Calculated properties

ZnAs2 (Pna21, orthorhombic) | r2SCAN+D4 | theoretical minimum direct band gap 1.46 eV [experiment: ZnAs2 (P21/c): band gap 0.92 eV]
VAlCa2O6 (C2/m, monoclinic) | r2SCAN | net spin moment 0.00 Bohr magnetons per atom
Au2LiI3 (Fmmm, orthorhombic) | r2SCAN+rVV10 (remark: without LO-TO splitting) | highest phonon wavenumber at q = 0 (without LO–TO splitting) 207 cm⁻¹
thenardite (Na2SO4) (Fddd, orthorhombic) | r2SCAN | net spin moment 0.00 Bohr magnetons per atom